Simulation summary

CrOCl, substitutional nitrogen on the oxygen site in a sheet, x_N = 25% | PBEsol | computed widest band gap in the vicinity of the Fermi level 0.646 eV | computed occupied-unoccupied gap 0.000 eV
intermetallic YAg2Al2 [Cmme], substitutional zinc on the aluminum site (5-fold site), 1/12 substitution | PET-MAD-S 1.6 (machine-learned potential) | substitutional energy 0.30 eV
ScSi2TaO8 [I-4], neutral Ta-on-Si antisite (site 1 of 2), 24-atom cell | r2SCAN | net μ_spin per cell 1 μ_B | highest spin magnetic moment among all atomic sites 0.262 μ_B
V2MoB4 (vanadium molybdenum boride) [Immm] | OFR2 | density of states within about 0.2 eV of the Fermi energy 0.398 states/eV per atom